La$_2$SnSi$_3$Sb$_2$ (No. 69) | DFT (r2SCAN) | average distance d$_{avg}$ from Si to the 12 nearest atoms 3.249 Å